Simulation summary

PBEsol ΔSCF on r2SCAN+rVV10 geometries run on O-precovered Ru(0001) (0.25 ML, hcp sites, 2×2), O atom (in Cl3MoO; bonded to Mo) of reacted MoOCl4 (split into Cl3MoO (on O and Ru) and Cl (on Ru)), θ = 0.99 nm⁻² (remark: not checked against measurements; other products may be lower) finished: O 1s binding energy shift relative to O bonded to Mo in gas-phase MoOCl4 (work function of the adsorbate-free surface added) = -3.54 eV